| formula | space group | method | result |
|---|---|---|---|
| TlTaOI4 | C2 | HSE06 | calculated least direct gap 1.63 eV; calculated band gap with spin-orbit coupling 1.05 eV; calculated least direct gap with spin-orbit coupling 1.36 eV |
| MoMn2GaN | P4/mmm | r2SCAN | mean Bader basin volume (Mo) 15.4 Å³; mean Bader basin volume (Mn) 11.3 Å³; mean Bader basin volume (Ga) 16.5 Å³; mean Bader basin volume (N) 8.9 Å³ |
| V6MoRu | P4/mmm | r2SCAN | bulk modulus 226 GPa |
| CoPd3As2 | Ibam | r2SCAN | electrons per atom (filled shells, As 4p) 3.5; band centre from the Fermi level (filled shells, As 4p) -5.20 eV |
| Ti3CoZn2 | P4/mmm | r2SCAN | resistivity times mean free path along worst axis 30.8 ×10⁻¹⁶ Ω m²; spin polarisation of current 35 % |
| ScAs3S6 | P2_1/m | r2SCAN+rVV10 shifted to the HSE06 gap | refractive index at long wavelengths 3.14; electronic permittivity 9.87; refractive index at 589 nm 3.77; birefringence at long wavelengths 0.403; birefringence at 589 nm 0.806; onset of direct absorption at 1 per μm 1.86 eV |
| SrCoGa3 | P6_3/mmc | r2SCAN | site moments (Co) 0.09 μB |
| ordered Mg0.5Zn0.5Ga7 | Cmmm | r2SCAN | unscreened plasma energy of free electrons 9.26 eV; least unscreened plasma energy over polarisations 8.73 eV; lowest plasmon 13.67 eV; plasmonic quality −ε1/ε2 at 633 nm 3.1; sunlight absorbed by an opaque piece 8 %; daylight through a 10 nm film 8 % |